Calculated properties

W3Ge4 (I4/mmm) by the Boltzmann equation for a metal (r2SCAN, scaled by Ziman's formula, with PBEsol's spin-orbit correction) → phonon contribution to the resistivity at 77 K from Ziman's formula with the r2SCAN functional and any spin-orbit coupling (SOC) correction 6.96 μΩ-cm